Computed values

We ran r2SCAN meta-GGA on a (11-26) slab of Ir2La3 (space group No. 148) (outermost layer La3Ir, subsurface La3Ir4) and found that its surface energy per unit area is 0.90 J/m2.

We ran r2SCAN meta-GGA on the (201) surface of Nb2CrB2 (space group P4/mbm) (ending in B over Nb) and found that its surface energy per unit area is 3.14 J/m2.

When a (311) slab of C15 Cr2Ti (outermost layer a half-occupied layer of Cr, subsurface Ti) is calculated with r2SCAN meta-GGA, the surface energy per unit area is 3.21 J/m2.

When a (101) slab of orthorhombic YF3 (outermost layer F, subsurface F) is calculated with r2SCAN meta-GGA, the surface energy per unit area is 0.65 J/m2.

When a (10-12) slab of PdLaSbO6 (space group No. 163) (outermost layer 2 O, subsurface 2 O and PdSb) is calculated with r2SCAN meta-GGA, the surface energy per unit area is 1.16 J/m2.

When a (01-12) slab of GaAlB2O6 (space group No. 148) (outermost layer a half-occupied layer of O, subsurface a half-occupied layer of B2O2, a half-occupied layer of O and GaAl) is calculated with r2SCAN meta-GGA, the surface energy per unit area is 1.31 J/m2.

When a (010) slab of Sn2AgLa2 (space group No. 12) (outermost layer Sn2AgLa2, subsurface Sn2AgLa2) is calculated with r2SCAN meta-GGA, the surface energy per unit area is 1.09 J/m2.

When a (001) slab of RhNb (space group No. 123) (outermost layer a half-occupied layer of Rh, subsurface Nb) is calculated with r2SCAN meta-GGA, the surface energy per unit area is 2.70 J/m2.

We ran r2SCAN meta-GGA on a (001) slab of RbC2N7O6 (space group No. 2) (outermost layer O, subsurface N) and found that its surface energy per unit area is 0.05 J/m2.

We ran r2SCAN meta-GGA on a (100) slab of cubic TiP2O7 (space group No. 205) (outermost layer O, subsurface P) and found that its surface energy per unit area is 0.72 J/m2.

We ran r²SCAN+U on a (001) slab of Dy2CoS2O14Te2 (space group No. 2) (outermost layer a half-occupied layer of Co, subsurface O) and found that its surface energy per unit area is 0.64 J/m2.

We ran r2SCAN meta-GGA on a (131) slab of Zr3Hf2ScN6 (space group No. 12) (outermost layer Zr3Hf2ScN6, subsurface Zr3Hf2ScN6) and found that its surface energy per unit area is 1.62 J/m2.

We ran r2SCAN meta-GGA on a (101) slab of MgSr2Ge2O7 melilite (outermost layer O (out of GeO), subsurface Sr, O, O, Ge (out of GeO) and O) and found that its surface energy per unit area is 0.96 J/m2.

We ran r2SCAN meta-GGA on a (110) slab of CaSr2BN3 (space group No. 123) (outermost layer CaSr2BN3, subsurface CaSr2BN3) and found that its surface energy per unit area is 0.55 J/m2.

When a (102) slab of MnLa2BaS5 (space group No. 140) (outermost layer La, subsurface S) is calculated with r2SCAN meta-GGA, the surface energy per unit area is 0.67 J/m2.

We ran r2SCAN meta-GGA on a (111) slab of IrTiBa2O6 (space group No. 225) (outermost layer a half-occupied layer of Ir, subsurface BaO3) and found that its surface energy per unit area is 1.48 J/m2.

When a (010) slab of Bi2Ba2O2S3 (space group No. 12) (outermost layer Bi2Ba2O2S3, subsurface Bi2Ba2O2S3) is calculated with r²SCAN+rVV10, the surface energy per unit area is 0.86 J/m2.

When a (100) slab of In2SeS2 (space group No. 109) (outermost layer a half-occupied layer of S, subsurface In) is calculated with r²SCAN+rVV10, the surface energy per unit area is 0.57 J/m2.

We ran r2SCAN meta-GGA on the (103) surface of Li2La2Ti3O10 (space group I4/mmm) (ending in half a plane of TiO over O) and found that its surface energy per unit area is 1.21 J/m2.

When a (011) slab of Dy2CuS2O14Te2 (space group No. 2) (outermost layer a half-occupied layer of O, subsurface a half-occupied layer of S2O2, O, a half-occupied layer of O and Dy) is calculated with r2SCAN meta-GGA, the surface energy per unit area is 0.48 J/m2.

When a (110) slab of SnGe2O6 (space group No. 15) (outermost layer O, subsurface O and Sn) is calculated with r2SCAN meta-GGA, the surface energy per unit area is 0.94 J/m2.

We ran r²SCAN+rVV10 on the (100) surface of MnGeS4 (space group C2/m) (ending in 2 S over MnGe) and found that its surface energy per unit area is 0.16 J/m2.

We ran r2SCAN meta-GGA on the (10-10) surface of Mg3Cu2Zn2P4 (space group P-3m1) (ending in half a plane of Mg over CuZnP2) and found that its surface energy per unit area is 0.83 J/m2.

We ran r2SCAN meta-GGA on the (10-10) surface of TbPt2Sn (space group P63/mmc) (ending in half a plane of Sn over TbPt2) and found that its surface energy per unit area is 1.43 J/m2.

We ran r²SCAN+rVV10 on the (010) surface of Na2YbCdSb2 (space group Pmc21) (ending in Na over Sb) and found that its surface energy per unit area is 0.44 J/m2.

We ran r2SCAN meta-GGA on the (001) surface of CaIr2B2 (space group Fddd) (ending in Ir over CaB2) and found that its surface energy per unit area is 2.08 J/m2.

We ran r2SCAN meta-GGA on the (10-1) surface of Mg2B2O5 (space group P-1) (ending in O over Mg) and found that its surface energy per unit area is 0.82 J/m2.

We ran r2SCAN meta-GGA on a (20-1) slab of Zr2Bi5O12 (space group No. 12) (outermost layer a half-occupied layer of Bi, subsurface Bi and 2 O) and found that its surface energy per unit area is 0.51 J/m2.

We ran r2SCAN meta-GGA on a (111) slab of B2 AlPd (space group No. 221) (outermost layer a half-occupied layer of Pd, subsurface Al) and found that its surface energy per unit area is 1.56 J/m2.

We ran r2SCAN meta-GGA on a (100) slab of SnNi6Y12 (space group No. 204) (outermost layer Ni, subsurface 4 Y and Y4Ni4Sn) and found that its surface energy per unit area is 1.24 J/m2.

When the (001) surface of Sr2SnGeTe4 (space group P2/m) (ending in half a plane of SnGe over 2 Te) is calculated with r²SCAN+rVV10, the surface energy per unit area is 0.34 J/m2.

When a (001) slab of Pd3Ti2 (space group No. 63) (outermost layer Pd3Ti2, subsurface Pd3Ti2) is calculated with r2SCAN meta-GGA, the surface energy per unit area is 1.68 J/m2.